When the (010) surface of Bi2Sb2Se3Te3 (C2/m) (4.2 Å film) is calculated with PBEsol, the ionization energy is 4.79 eV.

We ran PBE on a 2D slab of Zr₂Pt₂SeS₇ (remark: doubtful) and found that its ionization energy is 6.24 eV.

When a (010) slab of Ag₃In₂BiO₆ (C2/m, #12) (d_slab = 10.2 Å) is calculated with PBEsol0, the ionization energy is 6.05 eV.

When a (110) slab of zinc-blende SiC (9.3 Å thick hydrogen-passivated film) is calculated with LDA, the ionization energy is 5.26 eV.

When a (112̄0) slab of AgAlS₂ (P3m1, #156) (d_slab = 12.2 Å) is calculated with PBE, the ionization energy is 5.88 eV.

When a 2D slab of BiBr₃ (P3̄1m, #162) (2 ML) is calculated with PBE+D3, the ionization energy is 7.24 eV.

We ran PBE on a (010) slab of Sn₂STe (Cm, #8) (d_slab = 6.4 Å) and found that its ionization energy is 4.24 eV.

When a (010) slab of MgZn₃O₄ (Cm, #8) (d_slab = 4.9 Å) is calculated with PBE0@PBE, the ionization energy is 7.68 eV.

We ran PBE on a (010) slab of Rh2O3(II)-type In₂O₃ (d_slab = 5.6 Å) and found that its ionization energy is 6.26 eV. When In2O3 (Ia-3) is measured, the ionisation energy is 8.15 eV.

When a (112̄0) slab of GaAlPSb (P3m1, #156) (d_slab = 4.1 Å) is calculated with PBEsol, the ionization energy is 5.47 eV.

When a (112̄0) slab of InGa₂PAs₂ (P3m1, #156) (d_slab = 6.1 Å) is calculated with PBE+D3(BJ), the ionization energy is 5.09 eV.

When a (100) slab of Mg₂SnSiN₄ (I4̄, #82) (d_slab = 9.4 Å) is calculated with r²SCAN+D3(BJ), the ionization energy is 5.31 eV.